Task: estimate the r2SCAN result for PuNaS2 (R-3m).
Answer: electron mass (in the ab plane) 7.7 m_e

Q: What does r2SCAN give for the 119Sn Mössbauer spectrum of TiSnSe2 (R-3m)?
A: The isomer shift against CaSnO3 or SnO2 (Sn) is 3.16 mm/s, the quadrupole splitting (Sn) is -1.22 mm/s, the field gradient Vzz (Sn) is 14.7 ×10²¹ V/m² and the field gradient's asymmetry (Sn) is 0.00.

Task: estimate the r2SCAN result for Na3BiSiO7C (P21/m).
Answer: field gradient Vzz (C) 4.11 ×10²¹ V/m² and field gradient's asymmetry (C) 0.10

Q: What does r2SCAN give for Al2CdSiO6 (C2/c)?
A: The electron density of states mass is 0.46 m_e, the effective density of conduction states at 300 K is 7.8e+18 per cm³, the distance to the next conduction band is 2.13 eV, the hole mass is 14 m_e, the hole density of states mass is 16 m_e and the effective density of valence states at 300 K is 1.6e+21 per cm³.